Simulation summary

Calculations on triclinic Ag2CuPO4 [P1, #1] with r²SCAN yield a high-frequency edge of the phonon DOS of 1095 cm^-1, a frequency of the highest longitudinal optical (LO) mode at the Γ point of 1095 cm^-1, a phonon band centre of 354 cm^-1, a Debye temperature θ_D from the average phonon frequency of 680 K, a largest phonon band gap of 292 cm^-1 and an E_ZPE of 65.9 meV/atom. With r²SCAN, we obtain for Y2AlSi2 [Immm] a high-frequency edge of the phonon DOS of 388 cm^-1, a phonon band centre of 214 cm^-1, a Debye temperature θ_D from the average phonon frequency of 410 K, a largest phonon band gap of 8 cm^-1, an E_ZPE of 39.8 meV/atom and a gravimetric heat capacity at constant volume (298 K) of 0.434 J/g·K. Calculations on orthorhombic Sr5NbN4F2 [Amm2, #38] with r²SCAN (remark: has imaginary modes; may be too low, without LO-TO splitting) yield a high-frequency edge of the phonon DOS of 768 cm^-1. Calculations on Eu4OBr6 [P63mc] with r²SCAN+rVV10 yield a high-frequency edge of the phonon DOS of 380 cm^-1, a frequency of the highest longitudinal optical (LO) mode at the Γ point of 380 cm^-1, a phonon band centre of 117 cm^-1, a Debye temperature θ_D from the average phonon frequency of 225 K, a largest phonon band gap of 188 cm^-1 and an E_ZPE of 21.8 meV/atom. Calculations on rhombohedral BaCaRu2O8 [R-3, #148] with r²SCAN yield a high-frequency edge of the phonon DOS of 852 cm^-1, a phonon band centre of 321 cm^-1, a Debye temperature θ_D from the average phonon frequency of 617 K, a largest phonon band gap of 381 cm^-1, an E_ZPE of 59.8 meV/atom and a gravimetric heat capacity at constant volume (298 K) of 0.466 J/g·K. Calculations on La(H2PO2)3 [P-1] with r²SCAN yield a high-frequency edge of the phonon DOS of 2483 cm^-1, a frequency of the highest longitudinal optical (LO) mode at the Γ point of 2483 cm^-1, a phonon band centre of 796 cm^-1, a Debye temperature θ_D from the average phonon frequency of 1528 K, a largest phonon band gap of 1181 cm^-1 and an E_ZPE of 148.1 meV/atom. Calculations on orthorhombic Ca4Mn2O7 [Cmce, #64] with r²SCAN+U yield a high-frequency edge of the phonon DOS of 793 cm^-1, a frequency of the highest longitudinal optical (LO) mode at the Γ point of 793 cm^-1, a phonon band centre of 324 cm^-1, a Debye temperature θ_D from the average phonon frequency of 621 K, a largest phonon band gap of 0 cm^-1 and an E_ZPE of 60.2 meV/atom. With r²SCAN+rVV10, we obtain for monoclinic BiCdO2Cl [P2_1/m, #11] a high-frequency edge of the phonon DOS of 592 cm^-1, a frequency of the highest longitudinal optical (LO) mode at the Γ point of 580 cm^-1, a phonon band centre of 236 cm^-1, a Debye temperature θ_D from the average phonon frequency of 453 K, a largest phonon band gap of 32 cm^-1 and an E_ZPE of 43.9 meV/atom. With r²SCAN, we obtain for triclinic Na4WO5 [P-1, #2] a high-frequency edge of the phonon DOS of 799 cm^-1, a frequency of the highest longitudinal optical (LO) mode at the Γ point of 795 cm^-1, a phonon band centre of 328 cm^-1, a Debye temperature θ_D from the average phonon frequency of 629 K, a largest phonon band gap of 16 cm^-1 and an E_ZPE of 61.0 meV/atom. With r²SCAN, we obtain for tetragonal SrCa2F6 [I4/mmm, #139] a high-frequency edge of the phonon DOS of 449 cm^-1, a frequency of the highest longitudinal optical (LO) mode at the Γ point of 449 cm^-1, a phonon band centre of 242 cm^-1, a Debye temperature θ_D from the average phonon frequency of 465 K, a largest phonon band gap of 0 cm^-1 and an E_ZPE of 45.1 meV/atom. With r²SCAN+rVV10, we obtain for trigonal Y2Bi4S9 [P-3c1, #165] a high-frequency edge of the phonon DOS of 320 cm^-1, a phonon band centre of 160 cm^-1, a Debye temperature θ_D from the average phonon frequency of 306 K, a largest phonon band gap of 0 cm^-1, an E_ZPE of 29.7 meV/atom and a gravimetric heat capacity at constant volume (298 K) of 0.270 J/g·K. With r²SCAN, we obtain for SrSc3(BO3)4 [R32] (remark: may be too low, without LO-TO splitting) a high-frequency edge of the phonon DOS of 1285 cm^-1.